1. one O guest atom on free-standing monolayer 1H-WSe2 with a top-and-bottom pair of V_Se (closest possible), where it lands: HSE06-D3(BJ) on r2SCAN+rVV10 geometries calculated band gap at Γ for a periodic sheet of 79 atoms 1.75 eV
2. single S atom on free-standing single-layer 1H-WSe2 with a monovacancy in the upper Se plane, at the transition state for passing through: HSE06-D3(BJ) on r2SCAN+rVV10 geometries (remark: bonds of the sheet break open) calculated band gap at Γ for a periodic sheet of 80 atoms 0.91 eV
3. single Si atom on free-standing single-layer 1H-WS2 with a monovacancy in the upper S plane, where it lands from above: r2SCAN+rVV10 calculated band gap at Γ for a periodic sheet of 80 atoms 0.32 eV
4. one F atom on suspended monolayer hexagonal BN with a 21.8° tilt boundary composed of pentagon and heptagon rings that has N–N bonds, the relaxed defect's two sides differ, and one is called the upper, at the transition state for passing through: HSE06-D3(BJ) on r2SCAN+rVV10 geometries (remark: bonds of the sheet break open; the gap may be that of the cell's other boundary) calculated band gap at Γ for a periodic sheet of 96 atoms 3.54 eV